Formula & Symmetry & Theory & ΔE$_{f}$ [eV atom⁻¹] \\
\hline
FeCo$_{3}$Ni$_{3}$ intermetallic & R3m & DFT-PBEsol & 0.02 \\